First-principles data

formula	system	method	remark	result
α-cristobalite SiO2(101) with 4.9 Q³ silanols/nm²	C atom (in C6H20HfN3O3Sn; bonded to 3 H and N; C-N 1.47 Å; one of 2 alike) of the adsorbed product of the step Sn-O-H* + Hf(NMe2)4 → Sn-O-Hf(NMe2)3* + HNMe2 (earlier: SnCl4 binds at O-H and loses Cl as HCl, then H2O replaces the grafted group's Cl with OH, releasing HCl (three times)), surface coverage 0.61 nm⁻²	r2SCAN ΔSCF on r2SCAN+rVV10 geometries	not checked against measurements; the product may have lower forms	C 1s binding energy shift relative to C bonded to 3 H and one N in gas-phase TDMAH 0.64 eV; initial-state term of ΔE_B(C 1s), referenced to C coordinated to 3 H and N in the free Hf(NMe₂)₄ molecule 1.22 eV; electronic relaxation contribution to the carbon 1s core-electron binding energy shift relative to C bound to 3 H and N in gas-phase Hf[N(CH3)2]4 -0.58 eV
pristine ruthenium (0001) substrate	C atom (bonded to H, O and 2 C) of intact adsorbed iPrOH, surface coverage 0.99 nm⁻²	r2SCAN ΔSCF on r2SCAN+rVV10 geometries	not checked against measurements	core-level C 1s binding-energy shift (relative to C bonded to H, O and 2 C in gaseous iPrOH, after adding the adsorbate-free surface's work function) -0.92 eV; initial-state part of the C 1s shift (relative to C bonded to H, O and 2 C in gaseous iPrOH, after adding the adsorbate-free surface's work function) 1.66 eV; final-state (screening) part of the C 1s shift (relative to C bonded to H, O and 2 C in gaseous iPrOH, after adding the adsorbate-free surface's work function) -2.58 eV